Calculated properties

LaYbAl3O7 (P21) was studied in r2SCAN, where its mean net atomic charge of La from Bader analysis equals 2.19 e, its mean net atomic charge of Yb from Bader analysis equals 1.70 e, its mean net atomic charge of Al from Bader analysis equals 2.55 e and its mean net atomic charge of O from Bader analysis equals -1.65 e.
Within r2SCAN, rhombohedral MgZn₆Ga₈ (R3̄) is found to have an interband ε2 at 3 eV of 10 and an interband ε2 at 5 eV of 1.9.
Within r²SCAN+rVV10, tetragonal AgSn₄Te₅ (I4/mmm) is found to have a plasma frequency of 3.35 eV, a root-mean-square Fermi velocity of 5.62 ×10⁵ m/s, a ρλ of 26.5 ×10⁻¹⁶ Ω m², an ωp,min of 3.16 eV, a Drude plasma energy (maximum over directions) of 3.70 eV and a ρ × λ (best axis) of 22.2 ×10⁻¹⁶ Ω m².
Within r2SCAN, monoclinic AgAsO₂ (C2) is found to have an energy separation between the two highest valence bands of 0.52 eV.
Sr3Au2Zn2P4 (P-3m1) was studied in r2SCAN, where its optical dielectric constant (real part, 633 nm) equals 15 and its imaginary permittivity ε″ at 633 nm equals 3.9.
Within r²SCAN + SOC, Ta2SiTe4 (P21/c) is found to have a valence-band spin splitting of 0.00 meV, a valence-band spin-splitting constant of 0.00 eV Å, a CB spin splitting of 0.00 meV and a spin-splitting strength α in the conduction band of 0.00 eV Å.
monoclinic C₁₄H₆AgN₇O₃ (Cm) was studied in r²SCAN + SOC, where its valence-band spin splitting equals 12 meV and its CB spin splitting equals 2 meV.
monoclinic K₂UZr₂Se₆ (C2/m) was studied in r²SCAN+rVV10, where its mean Bader atomic volume of potassium equals 21.7 Å³, its mean Bader atomic volume of uranium equals 21.4 Å³, its mean Bader atomic volume of zirconium equals 14.3 Å³ and its mean Bader atomic volume of selenium equals 36.1 Å³.
Within r2SCAN, Hf2AgN (Cmcm) is found to have an electronic density of states at the Fermi level N(EF) of 0.30 per eV per atom.
Within HSE06, orthorhombic Nd₂AuP₃ (Pnma) (remark: 4f levels left out) is found to have a calculated bandgap of 0.0 eV.
CaSnO3 (Pnma) was studied in r²SCAN shifted to the HSE06 gap, where its E_onset (direct absorption, α = 1/μm) equals 4.41 eV, its calculated absorption threshold measured from the band-gap energy equals 0.22 eV, its E_onset (direct absorption, α = 10/μm) equals 4.88 eV, its direct-transition absorption coefficient α(589 nm) equals 0.00 per μm and its theoretical maximum power conversion efficiency of a 0.5 μm thick solar cell from direct absorption equals 0.0 %.
Within r2SCAN, tetragonal CaPd₄Ga₂ (P4₂/mnm) is found to have an electric field gradient Vzz at Ca of 1.19 ×10²¹ V/m², a (Vxx − Vyy)/Vzz at the Ca site of 0.35, a Ca quadrupolar coupling constant CQ (absolute value) of 1.18 MHz, a highest Ca NQR frequency of 0.249 MHz, an electric field gradient Vzz at Pd of -5.15 ×10²¹ V/m² and a (Vxx − Vyy)/Vzz at the Pd site of 0.35.
Rb2CoCl5 (P2/m) was studied in r²SCAN+U+rVV10, where its electric field gradient Vzz at Co equals 10.0 ×10²¹ V/m², its (Vxx − Vyy)/Vzz at the Co site equals 0.06, its Co quadrupolar coupling constant CQ (absolute value) equals 102 MHz and its highest Co NQR frequency equals 21.8 MHz.
Within r2SCAN, tetragonal Mg₄Ag₁₅Sn (P4/mmm) is found to have an Ag 4d electron count per atom (filled states) of 9.9, a normalized first moment of the occupied Ag 4d projected density of states about EF of -5.08 eV, a Sn 5s electron count per atom (filled states) of 1.7, a normalized first moment of the occupied Sn 5s projected density of states about EF of -7.42 eV, a Sn 5p electron count per atom (filled states) of 3.3 and a normalized first moment of the occupied Sn 5p projected density of states about EF of -3.26 eV.
Within r²SCAN+rVV10, monoclinic Ta₂PtSe₂S₄ (C2/m) (remark: metallic, and in good metals electrons carry most of the heat) is found to have a K/G of 1.91, a speed of sound (longitudinal) of 3.27 km/s, a transverse acoustic velocity of 1.82 km/s, an average acoustic velocity of 2.02 km/s, a θ_Debye of 221 K and a κ_min of 0.52 W/mK.
orthorhombic Sr₂VMoO₆ (Pmmm) was studied in r²SCAN+U, where its E_form equals -2.8 eV per atom.
Within r²SCAN+U, triclinic TlFe₂SnO₆ (P1) is found to have a cell volume per atom of 12 Å³ per atom.
Within r2SCAN, Sr3Au2Ga9 (Immm) is found to have a mean Bader atomic volume of strontium of 18.2 Å³, a mean Bader atomic volume of gold of 25.7 Å³ and a mean Bader atomic volume of gallium of 20.5 Å³.
NiIr3Si2 (Pmc21) was studied in r2SCAN, where its net spin moment equals 0.0 μB/atom.
Within r2SCAN, cubic NaBaBiZrO₆ (F4̄3m) is found to have an energy separation between the two highest valence bands of 0.00 eV.
Within r2SCAN, tetragonal VAgAl (P4/nmm) (remark: metallic, and in good metals electrons carry most of the heat) is found to have a K/G of 1.94, a speed of sound (longitudinal) of 5.72 km/s, a transverse acoustic velocity of 3.16 km/s, an average acoustic velocity of 3.52 km/s, a θ_Debye of 424 K and a κ_min of 1.1 W/mK.
Within r²SCAN+rVV10, BaMgBiSb (I4/mmm) is found to have an interband ε2 at 3 eV of 11 and an interband ε2 at 5 eV of 8.9.
tetragonal CuMnTeO₆ (P4₂nm) was studied in r²SCAN+U, where its elastic shear modulus equals 73.5 GPa, its tensile modulus equals 196 GPa, its ν equals 0.33, its mass per unit volume equals 6.07 g/cc, its B equals 188 GPa and its Ranganathan–Ostoja-Starzewski anisotropy index equals 0.60.
Within r2SCAN, Mg6In5Ge (P2/m) is found to have an In 5s electron count per atom (filled states) of 1.5, a normalized first moment of the occupied In 5s projected density of states about EF of -5.47 eV, an In 5p electron count per atom (filled states) of 2.8, a normalized first moment of the occupied In 5p projected density of states about EF of -3.07 eV, a Ge 4s electron count per atom (filled states) of 1.8 and a normalized first moment of the occupied Ge 4s projected density of states about EF of -8.01 eV.